Simulation summary

Crystal & Case & Method & Remark & Result \\
\hline
amorphous In-Ga-Zn-O (In:Ga:Zn = 1:2:1) & Ga atom (bonded to 5 O at 1.92 to 2.04 Å), defect-free, quenched sample 8 & DFT (r2SCAN) & such values missed their lab check; a learned potential made the glass & NQCC C_Q for Ga-71 20.3 MHz; asymmetry parameter of the nuclear quadrupole interaction 0.15 \\
amorphous In-Ga oxide (In:Ga = 1:5) & Ga atom (neighbours O at 1.82, 1.84, 1.85 and 1.87 Å; nearest metal In at 3.11 Å; 2.11 Å from the defect) at an O vacancy (charge +2; the missing O was bonded to 4 Ga; nearest metals Ga at 2.1 Å, Ga at 2.3 Å, Ga at 2.4 Å, Ga at 2.7 Å and Ga at 3.1 Å) & LAK on r²SCAN geometries & such values missed their lab check; a learned potential made the glass; includes a lasting rearrangement of the glass & NQCC C_Q for Ga-71 21.3 MHz; asymmetry parameter of the nuclear quadrupole interaction 0.70 \\
amorphous In-Ga-Zn-O (In:Ga:Zn = 1:1:2) & Ga atom (bonded to 4 O; 3.71 Å from the defect) at an O vacancy with one H 2.1 Å away (charge -1; as H on metal; the missing O was bonded to 1 Ga and 3 Zn; the metals nearest to the vacant site are Ga at 1.5 Å, Zn at 1.7 Å, Zn at 1.8 Å, Zn at 2.0 Å and Zn at 3.3 Å) & LAK on r²SCAN geometries & such values missed their lab check; a learned potential made the glass; it may ionize in a larger cell; metals trap two of the electrons, and in HSE06 such forms are almost never as stable as charge +1 & NQCC C_Q for Ga-71 23.4 MHz \\
a-Ga-Zn-O (cation ratio Ga:Zn = 5:1) & Ga atom (bonded to 4 O at 1.80 to 1.94 Å), defect-free, quenched sample 7 & DFT (r2SCAN) & such values missed their lab check; a learned potential made the glass & NQCC C_Q for Ga-71 24.7 MHz; asymmetry parameter of the nuclear quadrupole interaction 0.66 \\
a-In-Ga-O (cation ratio In:Ga = 1:2) & Ga atom (bonded to 4 O; to 5 O without the defect; 2.47 Å from the defect) at interstitial H (charge -1; as a hydroxyl; nearest metals Ga at 2.4 Å, Ga at 2.5 Å, Ga at 2.5 Å, In at 2.9 Å and Ga at 3.2 Å) & HSE06 on r²SCAN geometries & such values missed their lab check; a learned potential made the glass; metals trap two of the electrons, and in HSE06 such forms are almost never as stable as charge +1; the sign means little, as η is near 1 & NQCC C_Q for Ga-71 17.0 MHz \\
amorphous Ga-Zn oxide (Ga:Zn = 2:1) & Ga atom (bonded to 4 O at 1.80 to 1.86 Å), defect-free, quenched sample 4 & HSE06 on r²SCAN geometries & such values missed their lab check; a learned potential made the glass & NQCC C_Q for Ga-71 -18.9 MHz \\
a-In-Ga-O (cation ratio In:Ga = 2:1) & Ga atom (bonded to 5 O; 3.38 Å from the defect) at an O vacancy holding one H (charge +1; as H on metal; the missing O was bonded to 2 In and 2 Ga; nearest metals Ga at 1.8 Å, In at 2.2 Å, Ga at 2.3 Å, In at 2.4 Å and Ga at 3.4 Å) & DFT (r2SCAN) & such values missed their lab check; a learned potential made the glass; the structure isn't a minimum in HSE06 & NQCC C_Q for Ga-71 8.4 MHz; asymmetry parameter of the nuclear quadrupole interaction 0.48 \\
amorphous In-Ga-Zn-O (In:Ga:Zn = 2:3:1) & Ga atom (bonded to 4 O; 3.65 Å from the defect) at an O vacancy (charge +2; the missing O was bonded to 3 In and 1 Ga; nearest metals In at 2.4 Å, In at 2.4 Å, In at 2.5 Å, Ga at 2.6 Å and Ga at 2.6 Å) & DFT (r2SCAN) & such values missed their lab check; a learned potential made the glass; includes a lasting rearrangement of the glass & NQCC C_Q for Ga-71 18.4 MHz; asymmetry parameter of the nuclear quadrupole interaction 0.59 \\